When oxygen monofluoride (C2/c, No. 15) is calculated with r2SCAN+rVV10, the formation energy is -0.13 eV/atom.

When Sc$_2$PdAg (Fm$\bar{3}$m, No. 225) is calculated with GGA-PBEsol, the formation energy is -0.59 eV/atom.

When LiYPt$_2$ (Fm$\bar{3}$m, No. 225) is calculated with r2SCAN meta-GGA, the formation energy is -0.93 eV/atom.

When barium antimonate (P$\bar{3}$1m, No. 162) is calculated with r2SCAN meta-GGA, the formation energy is -2.08 eV/atom.

We ran r2SCAN+rVV10 on ScTa$_2$S$_6$ (P$\bar{3}$1m, No. 162) and found that its formation energy is -1.41 eV/atom.

When BaSrBiI (R3m) is calculated with r2SCAN+rVV10, the formation energy is -1.52 eV/atom.

We ran r2SCAN meta-GGA on ScMg6Ti2C (P-3m1) and found that its formation energy is -0.21 eV/atom.

We ran r2SCAN meta-GGA on SiB$_4$O$_8$ (P4$_3$22, No. 95) and found that its formation energy is -2.60 eV/atom.

We ran r2SCAN meta-GGA on Lu$_2$TlC (P6$_3$/mmc, No. 194) and found that its formation energy is -0.56 eV/atom.

We ran r2SCAN meta-GGA on Gd$_3$Si$_2$B$_2$ (Immm, No. 71) and found that its formation energy is -0.68 eV/atom.

We ran r2SCAN meta-GGA on Ba$_2$OsO$_6$ (Fm$\bar{3}$m, No. 225) and found that its formation energy is -2.08 eV/atom.

When Ac2O3 (Cmcm) is calculated with r2SCAN meta-GGA, the formation energy is -3.59 eV/atom.